First-principles data

Q: What does r2SCAN give for a sheet of BP [P6<sub>3</sub>/mmc] (3-layer)?
A: The ionization energy is 5.30 eV.

Q: What does PBE+D3(BJ) give for a sheet of HfZr<sub>2</sub>Se<sub>6</sub> [R-3] (2-layer)?
A: The mean distance to the nearest neighbour is 2.673 Å, the height between the outermost atoms is 9.263 Å and the mean spacing of the layers is 6.075 Å.

Task: estimate the r2SCAN result for neutral O at an interstitial site in half-Heusler TiPtSn (24-atom supercell).
Answer: largest shift of a host atom 0.214 Å

Task: estimate the PBE result for the (100) surface of Sc5GaN6 [C2/m] (6.8 Å film).
Answer: surface energy 1.07 J/m²

Q: What does PET-OMAD-S (machine-learned potential) give for GeSi<sub>4</sub>C [Imm2]?
A: The volume is 16.9 Å³ per atom.

Task: estimate the PBE result for the (100) facet of NbMoPd<sub>2</sub>Si<sub>2</sub> [Pmn2<sub>1</sub>] (7.4 Å slab).
Answer: density of states within about 0.2 eV of the Fermi level 0.734 states/eV per atom

Task: estimate the PBE result for the (001) facet of ScAlO<sub>3</sub> perovskite [Pnma] (7.5 Å slab).
Answer: surface energy 1.57 J/m²

As measured, AlN (P63mc) has a band gap of 6.28 eV.
Q: What does revTPSS give for wurtzite AlN [P63mc]?
A: The calculated smallest direct gap is 4.210 eV.

Task: estimate the LDA result for a sheet of Mn<sub>2</sub>FeO<sub>6</sub> [Cmce] (2-layer) (remark: not the ground state).
Answer: magnetic moment 0.89 μB per atom

Task: estimate the LDA result for Ge<sub>4</sub>Si<sub>3</sub>C [R3m].
Answer: calculated band gap 0.00 eV

Q: What does LDA give for a neutral vacant N site in willemite-II Si<sub>3</sub>N<sub>4</sub> [I-43d] (28-atom supercell)?
A: The net spin moment of the cell is 0.999 μB and the largest spin moment on one atom is 0.089 μB.

Task: estimate the r2SCAN result for Ti replacing Zr in MgCu2-type ZrV<sub>2</sub> (25% Ti doping).
Answer: lattice constant a 7.286 Å, mean distance from the doped site to its 16 nearest neighbours 3.009 Å and change in volume per atom -2.023 %

Q: What does LDA give for neutral H at an interstitial site in Sr<sub>2</sub>CaF<sub>6</sub> [P-3m1] (36-atom supercell) (remark: doubtful)?
A: The largest spin moment on one atom is 0.695 μB.

Q: What does LAK give for Ir<sub>2</sub>RhAl<sub>3</sub> [P-3m1]?
A: The formation energy is -1.10 eV per atom.

Task: estimate the PBEsol result for Sn replacing Al in ordered Al<sub>0.25</sub>Ga<sub>0.75</sub>As [Pm-3m] (1-in-4 replacement).
Answer: lattice constant a 5.324 Å, mean distance from the doped site to its 6 nearest neighbours 2.783 Å and change in volume per atom 1.943 %

Q: What does PBE+D3(BJ) give for a sheet of Mo<sub>3</sub>S<sub>5</sub>Se [Cm] (2-layer)?
A: The calculated smallest direct gap is 1.462 eV.

Task: estimate the PBE result for the (11-20) facet of ordered In<sub>0.5</sub>Ga<sub>0.5</sub>As [R3m] (10.6 Å slab).
Answer: surface energy 0.44 J/m²

Q: What does AM05 give for AlGa<sub>2</sub>As<sub>2</sub>Sb [P1]?
A: The electron effective mass is 0.04 electron masses.

Q: What does r2SCAN+rVV10 give for a (10-10) film of Ta<sub>2</sub>NbP<sub>3</sub> (thickness ≈ 10 Å, indexed as {11-20} in the underlying hexagonal cell, W substituted for the outermost Ta)?
A: The density of states within about 0.2 eV of the Fermi level is 0.610 states/eV per atom.

Q: What does PBEsol give for the (001) facet of orthorhombic NiGe (11.7 Å slab)?
A: The calculated band gap is 0.00 eV.

Q: What does PBEsol give for a neutral vacant P site in WP [P-6m2] (36-atom supercell)?
A: The mean outward shift of the defect site's first shell of neighbours is -0.013 Å and the largest shift of a host atom is 0.060 Å.

Q: What does PBEsol give for a (111) film of Pd (thickness ≈ 9 Å, Pt substituted for the outermost Pd)?
A: The mean distance to the nearest neighbour is 2.733 Å, the height between the outermost atoms is 6.763 Å and the distance from a replaced site to the nearest atom of the rest of the film is 2.766 Å.

Q: What does PET-OMat-S (machine-learned potential) give for In<sub>3</sub>Ga<sub>3</sub>P<sub>5</sub>Sb [Pm]?
A: The formation energy is -0.24 eV per atom.

Task: estimate the r2SCAN result for In replacing Pb (site 6 of 6) in Pb<sub>6</sub>SSe<sub>3</sub>Te<sub>2</sub> [P3m1] (1-in-18 replacement) (remark: doubtful).
Answer: net spin moment of the cell 0.996 μB